At the r2SCAN level, the F_O–F_O center in theta-Al2O3 (global-minimum configuration found for each charge state) (remark: the pair may not be bound; not checked against measurements) shows a min eig(Pij), elastic dipole tensor, q = +2, EF − E_VBM = 0 (positive for expansion) of 0.7 eV, a P2 (principal elastic dipole components ordered P1 ≤ P2 ≤ P3, positive = expansive), q = +2, EF = E_VBM of 5.8 eV and a highest principal component of the elastic dipole tensor, P_max (charge state +2, Fermi level at the valence band maximum, positive for expansion of the host) of 7.5 eV.
According to r2SCAN, one excess Cd atom in NiSi2 (Fm-3m) (having replaced one Si by kick-out, that Si pushed off its site) has a q_Bader(Cd) of 0.28 e, a local magnetic moment on Cd of 0 μB, a defect relaxation volume of 24.9 Å³, a shortest Cd-Ni interatomic distance of 2.53 angstrom and a shortest Cd-Si interatomic distance of 2.63 angstrom.